DFT results

According to evGW0@r²SCAN, Mg1 S2 Te2 Zn3 (space group C2) (under uniaxial strain of +0.8% in the [100] direction) has a theoretical band gap of 3.1 eV.